Simulation summary

LaCo<sub>3</sub>Ga<sub>2</sub> [P6/mmm]; r2SCAN, from the Fermi surface; mean plasma energy ħω_p: 1.94 eV
MoIr<sub>2</sub> [Cmcm]; r2SCAN, from the Fermi surface; mean plasma energy ħω_p: 4.70 eV
Ni3Sn [P63/mmc]; r2SCAN, from the Fermi surface; mean plasma energy ħω_p: 4.09 eV
NdCu4Si2 [P42/mnm]; r2SCAN, from the Fermi surface; mean plasma energy ħω_p: 3.99 eV
Y<sub>2</sub>Cu<sub>7</sub> [R-3m]; r2SCAN, from the Fermi surface; mean plasma energy ħω_p: 3.85 eV
Na<sub>2</sub>Rh<sub>12</sub>Si<sub>7</sub> [P-6]; r2SCAN, from the Fermi surface; mean plasma energy ħω_p: 1.72 eV
Mn<sub>3</sub>GaAl<sub>2</sub> [Cmmm]; r2SCAN, from the Fermi surface; mean plasma energy ħω_p: 3.78 eV
YCu<sub>4</sub>Al<sub>2</sub> [I4/mmm]; r2SCAN, from the Fermi surface; mean plasma energy ħω_p: 4.86 eV
ScCoAl [Amm2]; r2SCAN, from the Fermi surface; mean plasma energy ħω_p: 1.69 eV
TiRh7 [Fm-3m]; r2SCAN, from the Fermi surface; mean plasma energy ħω_p: 6.86 eV
MnGaAl [P4/nmm]; r2SCAN, from the Fermi surface; mean plasma energy ħω_p: 4.98 eV
FeAl<sub>3</sub>Si<sub>2</sub> [Pbcn]; r2SCAN, from the Fermi surface; mean plasma energy ħω_p: 2.73 eV
Lu<sub>2</sub>Ni<sub>3</sub>Si [P6<sub>3</sub>/mmc]; r2SCAN, from the Fermi surface; mean plasma energy ħω_p: 3.04 eV
ScTi2Al5 [I4/mmm]; r2SCAN, from the Fermi surface; mean plasma energy ħω_p: 3.59 eV
Sc<sub>5</sub>Rh<sub>4</sub>Ag [P4/mmm]; r2SCAN, from the Fermi surface; mean plasma energy ħω_p: 4.17 eV
UCoAl<sub>4</sub> [P-62m]; r2SCAN, from the Fermi surface; mean plasma energy ħω_p: 1.55 eV
Ni<sub>4</sub>ZnGa<sub>3</sub> [R3]; r2SCAN, from the Fermi surface; mean plasma energy ħω_p: 4.58 eV
TiCoSi [Pnma]; r2SCAN, from the Fermi surface; mean plasma energy ħω_p: 1.64 eV
C14 ZrAl2 [P63/mmc]; r2SCAN, from the Fermi surface; mean plasma energy ħω_p: 1.98 eV
NiPtAl<sub>2</sub> [P4/mmm]; r2SCAN, from the Fermi surface; mean plasma energy ħω_p: 7.10 eV
Mn<sub>3</sub>Co<sub>4</sub>Si [I4/mmm]; r2SCAN, from the Fermi surface; mean plasma energy ħω_p: 2.83 eV
Zr<sub>2</sub>CuAl<sub>5</sub> [Pbam]; r2SCAN, from the Fermi surface; mean plasma energy ħω_p: 4.82 eV
Y<sub>2</sub>Cu<sub>3</sub>Si [Pmm2]; r2SCAN, from the Fermi surface; mean plasma energy ħω_p: 4.77 eV
pyrite IrO<sub>2</sub>; r2SCAN, from the Fermi surface; mean plasma energy ħω_p: 3.12 eV